When a 5-atom Ta cluster on bare Si(100), with buckled dimers (p(2×2)) (lowest form found, unreacted with the surface) is calculated with r2SCAN+rVV10 (remark: this method missed its lab check; an atom lies within the surface; a larger cell may hold a lower, longer shape; rests on an intact structure that is metastable against reacting with the surface), the energy per atom relative to the bulk metal is 1.14 eV, the binding energy per atom relative to free atoms (positive = bound) is 7.17 eV and the energy to split into supported clusters of 3 and 2 atoms is 1.60 eV.